monoclinic CuNb2O6 (P21/c), (001) surface, ending in O over 2 O | DFT-r2SCAN | sphere-integrated magnetisation of the outermost copper atoms 0.65 μB
Ag2CuPSe4 (I-4), (001) surface, ending in Ag (out of AgCu) over 2 Se, from the bulk band edges | DFT-r2SCAN | ionization potential 5.0 eV
epsilon-Cu3Sn (Cmcm), (110) surface, ending in CuSn over 2 Cu, CuSn and 2 Cu | DFT-r2SCAN | displacement of surface copper atoms away from the middle of the slab -0.30 Å | displacement of surface tin atoms away from the middle of the slab 0.06 Å
Pd7Fe (Fm-3m), (100) facet, terminated by 4 Pd, with FePd3 beneath | DFT-r2SCAN | workfunction 4.9 eV
MgZn7O8 (Cm), (021) surface, ending in MgZn3O4 over Zn4O4, from the bulk band edges | DFT-r2SCAN | ionization potential 5.9 eV
InBiSe3 (R3m), point defect Se_Bi | r2SCAN+rVV10 with HSE06 band edges | transition level ε(1+/1-) measured from the VBM 0.50 eV | transition level ε(1+/1-) measured down from the CBM 0.72 eV | transition level ε(1-/3-) measured from the VBM 0.94 eV | transition level ε(1-/3-) measured down from the CBM 0.28 eV
rutile SnO2 (P4_2/mnm), V_Sn-Sb_Sn associate | PBE0 (remark: Sb_Sn–v_Sn(+1) can rearrange into a lower defect; the host may rearrange around Sb_Sn–v_Sn(+1); the host may rearrange around Sb_Sn–v_Sn(0); Sb_Sn–v_Sn can rearrange into a lower defect) | transition level ε(1+/0) measured from the VBM 1.80 eV
hexagonal BN, H hopping between interstitial positions, q=+1 | RPA+ on HSE06's orbitals (remark: this method missed its lab check) | diffusion barrier in the (0 0 1) plane 0.85 eV
Co2CeGe2 (I4/mmm), (103) facet, Co-terminated, with Ge beneath | DFT-r2SCAN | workfunction 4.1 eV
Al2Cu2Te3Se (C2), (20-1) facet, Te-terminated, with Al beneath, from the bulk band edges | DFT-HSE06 | ionization potential 5.4 eV
ordered In0.2Al0.8Sb (Imm2), (011) facet, terminated by half a plane of Al, with Sb and In beneath and, on the other side, terminated by half a plane of Al, with Sb beneath | r2SCAN+rVV10 | averaged surface energy E_surf 0.90 J/m2 | half the trace of the mean surface stress tensor (tensile positive) 0.9 N/m
Ba4Sn3O10 (I4/mmm), La on Ba's site, site 4e at 0 0 0.3 | r2SCAN with HSE06 band edges | transition level ε(1+/0) measured from the VBM 3.11 eV | transition level ε(1+/0) measured down from the CBM 0.01 eV